crystal, system, method, remark, pre-reaction adsorption energy (negative = favorable) [eV]
α-cristobalite SiO2(101) with 4.9 F per nm², "etch step (*O)3SiF + H(g) → (*O)2SiHF + *O• (H• breaking the Si-O back bond, from the Si side), 1.63 nm² cell", HSE06-D3(BJ)//r2SCAN+rVV10 with a CCSD(T) cluster correction, not checked against measurements, -0.03